{"compound": "CaO", "space_group": "Fm-3m", "system": "under [111] uniaxial tensile stress", "method": "r2SCAN", "effective elastic modulus of the slowest sound wave at tensile strain ε = 15% [GPa]": 15.9, "effective elastic modulus of the slowest sound wave at tensile strain ε = 17.5% [GPa]": 5.3}
{"compound": "(Zn, Si) co-doped layered hexagonal AlN with 16.7% Zn and 16.7% Si on the cation sites, layers held flat", "system": "epitaxially strained to the (0001) plane of the wurtzite phase at +2% biaxial strain, single Al32Zn8Si8N48 SQS", "method": "HSE06 on r2SCAN+rVV10 geometries", "remark": "this method missed its lab check", "calculated E_gap (counting any defect levels) [eV]": 3.77}
{"compound": "aqueous-phase [MoO(C2H4NO2)(OH)2(H2O)]", "system": "distorted octahedral, doublet, ligand bound by 1 amine N and 1 carboxyl O; ligand, in any protonation state: glycinate", "method": "B3LYP-D4/C-PCM with no outer waters", "distance from the most positive H to its bonded O atom [Å]": 0.973, "zero-point vibrational energy (ZPVE) [kJ mol⁻¹]": 329.6, "coordination number of Mo": 6}
{"compound": "BAs", "space_group": "F-43m", "system": "isotropic in-plane tensile strain, (100) orientation, out-of-plane lattice spacing optimized", "method": "r2SCAN", "length of the most stretched B–As bond at 22% biaxial strain [Å]": 2.306, "length of the most stretched B–As bond at 24% biaxial strain [Å]": 2.323, "length of the most stretched B–As bond at 26% biaxial strain [Å]": 2.341, "length of the most stretched B–As bond at 28% biaxial strain [Å]": 2.352}
{"compound": "α-cristobalite SiO2(101) with 2.4 OSiMe3 and 2.4 OH per nm²", "system": "band of the symmetric Si-C stretch of CH3 bonded to Si (mixed with the symmetric Si-O stretch of O bonded to two Si; 4 modes per cell), 1.6 nm² cell", "method": "PBEsol", "remark": "one of several forms of this termination", "average length of the stretching bonds [Å]": 1.865}
{"compound": "baddeleyite (ZrO2)", "system": "C–C complex (C(O)–C(O)), charge +1, at a 3-fold site of O, C1 symmetry, local vibrational mode: the only one, mainly a stretch of C-C", "method": "r2SCAN", "remark": "its lab check passed, but had no case like this", "mode frequency (harmonic) [cm^-1]": 1651, "harmonic frequency with both ¹²C atoms of the defect replaced by ¹³C [cm^-1]": 1586}
{"compound": "amorphous In-Ga-Zn oxide (In:Ga:Zn = 3:1:2)", "system": "Zn atom (bonded to 4 O; 2.81 Å from the defect) at an O vacancy (charge +2; the missing O was bonded to 2 In, 1 Ga and 1 Zn; nearest metals In at 2.0 Å, Ga at 2.1 Å, In at 2.6 Å, Zn at 2.8 Å and Zn at 3.2 Å)", "method": "r2SCAN", "remark": "not checked against measurements; a learned potential made the glass; includes a lasting rearrangement of the glass; without the cell's charged background, about 0.2 eV higher per unit of positive charge; with the core hole its sign may differ", "ΔEB(Zn 1s, initial state) with respect to the pristine-film Zn average [eV]": 0.69, "Zn 1s binding energy shift without final-state effects, relative to the same atom in the absence of the defect [eV]": 0.42}
{"compound": "β-phase Ga2O3 (010) facet with a hydroxyl layer of 5.8 terminally bound and 5.8 bridge-bonded OH per nm²", "system": "surface Ga atom (bonded to 5 O, and to Cl of the adsorbate; 1.8 Å below the adsorbate-free surface's top heavy atom) beside the adsorbed product of the step O-H* + AlCl3 → O-AlCl2* + HCl, surface concentration Γ = 0.73 nm⁻²", "method": "PBEsol ΔSCF on r2SCAN+rVV10 geometries", "remark": "its lab check passed, but had no case like this; the product may have lower forms", "XPS chemical shift of Ga 2p3/2 from the substrate component [eV]": 0.07}
{"compound": "alpha-Al2O3", "space_group": "R-3c", "system": "Zn–Mg complex (Zn(Al)–Mg(Al)), charge 0, spin 1, about C1 symmetry, nucleus: O with 3 Al at 1.85 to 1.98 Å and 1 Zn at 1.93 Å, 2.89 Å from the atom with the most spin", "method": "HSE06", "Fermi contact hyperfine coupling a_iso of ¹⁷O [MHz]": -11.2, "electron–nuclear dipolar coupling constant T for ¹⁷O (A∥ = A_iso + 2T) [MHz]": -13.7, "¹⁷O quadrupolar coupling constant CQ [MHz]": -4.48, "quadrupole asymmetry parameter": 0.68, "net unpaired spin inside the atomic Voronoi polyhedron [electrons]": 0.163, "atomic s spin population ρs (PAW sphere) [electrons]": 0.004}
{"compound": "Ge", "system": "Nb substitutional (Nb(Ge)), q = +1, Nb relaxed off-site to a vacancy–interstitial-like geometry, no electron–phonon scattering, defect density 1e20 cm⁻³", "method": "HSE06 (partly with r2SCAN force constants) + T-matrix and Boltzmann transport", "remark": "the same calculation in r2SCAN missed its lab check on dopants that give free carriers; rough, as its electronic state depends on the k-points; the force constants are rough", "mean phonon-defect scattering rate at 0.5 THz (force-constant perturbation only) [ns⁻¹]": 0.068, "mean phonon-defect scattering rate at 1 THz (force-constant perturbation only) [ns⁻¹]": 1.2, "mean phonon-defect scattering rate at 1.5 THz (force-constant perturbation only) [ns⁻¹]": 11, "mean phonon-defect scattering rate at 2 THz (force-constant perturbation only) [ns⁻¹]": 78, "mean phonon-defect scattering rate at 3 THz (force-constant perturbation only) [ns⁻¹]": 140, "mean phonon-defect scattering rate at 4 THz (force-constant perturbation only) [ns⁻¹]": 180}
{"compound": "amorphous HfO2 on an amorphous InGaZnO4 substrate", "system": "O atom (bonded to 2 Hf at 1.98 Å with an angle of 169°; 1.0 Å from the defect's centre; 2.4 Å into the amorphous HfO2 from the interface) at an O vacancy (charge 0; 1.9 Å into the amorphous HfO2 from the interface) in a stack", "method": "HSE06 ΔSCF", "remark": "atoms' shifts narrowly missed their lab check; one small model of the interface; includes a wider rearrangement of the stack; atoms move off their sites; the carrier is trapped on other atoms nearby", "ΔEB(O 1s) relative to the same atom in the defect-free system [eV]": -0.25}
{"compound": "the gas-phase ligand exchange ZrH2F2 + SiH4 → ZrH3F + SiH3F", "method": "PBE0-D3(BJ)//ωB97X-D3(BJ)", "remark": "not checked against measurements", "enthalpy of reaction at 298 K [kJ mol⁻¹]": 121.7}
{"compound": "As2Se3 in non-crystalline form", "system": "reaction As-Se + HF → As-F + H-Se of one molecule with one As-Se bond, one scissile bond of 2.49 Å selected for a low-lying transition state, with 3 Se around the target As and 2 As around the leaving Se, whose other bond is at 90° to it", "method": "r2SCAN+rVV10", "remark": "a learned potential made the glass", "ZPVE contribution to the reactant-complex energy (w.r.t. the infinitely separated molecule and glass) [eV]": 0.05, "ZPE correction to the TS energy (relative to the gas-phase molecule and the empty glass) [eV]": -0.06, "change in zero-point energy on reaction (from the free molecule and the empty glass) [eV]": -0.01}
{"compound": "reaction Si2Cl6* → SiCl2SiCl3* + Cl* on Si-terminated PtSi(011) (axes b < a < c) precovered with 3.8 CH3 per nm²", "system": "supercell area of 1.58 nm²", "method": "harmonic transition-state theory on rev-vdW-DF2", "remark": "this method missed its lab check on clean surfaces' barriers; DFT didn't follow the whole path; may be too fast, as any rise to the separated fragments isn't counted", "base-10 logarithm of the forward reaction rate constant in s⁻¹ at 200 °C": 7.0, "base-10 logarithm of the forward reaction rate constant in s⁻¹ at 300 °C": 7.9, "base-10 logarithm of the forward reaction rate constant in s⁻¹ at 400 °C": 8.5, "log10 of the reactive sticking coefficient at 300 °C, neglecting site blocking by the layer": -4.3}
{"compound": "pristine wurtzite ZnO(10-10)", "system": "surface O atom (bonded to 2 Zn, and to W of the adsorbate; level with the adsorbate-free surface's top heavy atom) beside the adsorbed product of the step WF5* → WF4* + F* (earlier: WF6 dissociates at its bond to F), surface concentration Γ = 0.75 nm⁻²", "method": "r2SCAN ΔSCF on r2SCAN+rVV10 geometries", "remark": "its lab check passed, but had no case like this; the product may have lower forms; less sure, as electrons probably drifted into a level that the hole pulls down", "O 1s core-level binding energy (CLBE, from the surface's pre-adsorption vacuum level, aligned to one measured peak) [eV]": 536.53, "XPS chemical shift of O 1s from the substrate component [eV]": 1.06, "O 1s core-level shift from the substrate line (final-state part only) [eV]": 0.29}
{"compound": "amorphous 2:1:2 indium-gallium-zinc oxide", "system": "O atom (bonded to 1 In, 1 Ga and 2 Zn; 3.80 Å from the defect) at interstitial H (charge +1; as a hydroxyl; nearest metals Zn at 2.5 Å, Zn at 2.5 Å, Ga at 2.5 Å, In at 2.7 Å and In at 3.2 Å)", "method": "LAK on r2SCAN geometries", "remark": "such values missed their lab check; a learned potential made the glass", "¹⁷O quadrupolar coupling constant C_Q [MHz]": -2.77}